DFT results

## Mg$_{5}$Cd$_{3}$S$_{8}$ (space group P222), [100] axis strained uniaxially by +0.5%
DFT (PBEsol) results
energy relative to the unstrained cell: 0.042 meV/atom
uniaxial stress, positive in tension: 0.140 GPa

## alpha-Si$_{3}$N$_{4}$ (space group P31c), (0001) biaxial strain, ε = -2%
PET-MAD-S 1.6 (machine-learned potential) results
energy relative to the unstrained cell: 12.67 meV/atom
mean in-plane stress, positive in tension: -9.909 GPa

## Zn3P2O8 (space group C2/c), -1.2% uniaxial strain along [001]
MACE-MPA-0 (machine-learned potential) results
energy relative to the unstrained cell: 0.194 meV/atom
uniaxial stress, positive in tension: -0.368 GPa

## TaW2 (space group Fmmm), +0.75% uniaxial strain along [010]
PET-OMAD-S (machine-learned potential) results
energy relative to the unstrained cell: 0.617 meV/atom
uniaxial stress, positive in tension: 1.697 GPa

## BaFCl (space group P4/nmm), (100) biaxial strain, ε = -1%
PET-OMat-S (machine-learned potential) results
energy relative to the unstrained cell: 1.147 meV/atom
mean in-plane stress, positive in tension: -0.762 GPa

## 2H-WSe2 (space group P63/mmc), +1% biaxial strain in the (0001) plane
GFN1-xTB (tight binding) results
energy relative to the unstrained cell: 2.342 meV/atom
mean in-plane stress, positive in tension: 1.950 GPa

## Mo$_{2}$SSe$_{3}$, nanosheet, uniaxial strain ε$_{xx}$ = +3.2%, x ∥ shortest lattice vector
Stillinger-Weber (force field) results
energy relative to the unstrained cell: 9.286 meV/atom
uniaxial stress, positive in tension: 2.964 N/m

## ScInGa$_{2}$O$_{6}$ (space group R3), (0001) biaxial strain, ε = +0.75%
DFT (PBEsol) results
energy relative to the unstrained cell: 1.330 meV/atom
mean in-plane stress, positive in tension: 2.869 GPa

## Al3As2Sb (space group Imm2), +1% biaxial strain in the (001) plane
DFT (PBEsol) results
energy relative to the unstrained cell: 1.425 meV/atom
mean in-plane stress, positive in tension: 0.932 GPa

## orthorhombic InS, -2.25% equibiaxial strain in (001), other strain components zero
PET-MAD-S 1.6 (machine-learned potential) results
remark: doubtful: it relaxed to a cell whose proportions differ from the given one's by over 8%
energy relative to the unstrained cell: 8.482 meV/atom
mean in-plane stress, positive in tension: -2.608 GPa

## Na$_{2}$O (space group Fm$\bar{3}$m), strained +3% in shear between [001] and [110]
DFT (PBEsol) results
energy relative to the unstrained cell: 1.017 meV/atom
shear stress: 0.774 GPa

## rock-salt LaSb (space group Fm$\bar{3}$m), +1.5% equibiaxial strain in (001), other strain components zero
DFT (PBE) results
energy relative to the unstrained cell: 6.403 meV/atom
mean in-plane stress, positive in tension: 1.919 GPa

## PbSnO$_{3}$ (space group Amm2), (010) biaxial strain, ε = +2.25%
DFT-LDA results
energy relative to the unstrained cell: 10.31 meV/atom
mean in-plane stress, positive in tension: 5.279 GPa

## Ti$_{3}$Co$_{3}$Si$_{2}$Ge (space group P$\bar{6}$), (0001) biaxial strain, ε = +2%
CHGNet 0.3.0 (machine-learned potential) results
energy relative to the unstrained cell: 4.669 meV/atom
mean in-plane stress, positive in tension: 2.662 GPa

## GeSn5N8 (space group F-43m), +3% uniaxial strain along [001], other dimensions held
DFT (PBEsol) results
energy relative to the unstrained cell: 9.266 meV/atom
uniaxial stress, positive in tension: 7.882 GPa

## In$_{2}$GaAl$_{2}$P$_{5}$ (space group R3m), (10$\bar{1}$0) biaxial strain, ε = +0.5%
PET-MAD-S 1.6+D3(BJ) (machine-learned potential) results
energy relative to the unstrained cell: 0.551 meV/atom
mean in-plane stress, positive in tension: 0.752 GPa